crystal & space group & functional & mean distance from Se to its 6 nearest neighbours [Å] & mean distance from S to its 6 nearest neighbours [Å] \\
\hline
GeLi2S3SeTh & Pm & HSE & 2.867 & 2.822 \\
Ba2CaSnSeS3 & Pm & r²SCAN & 3.123 & 3.073 \\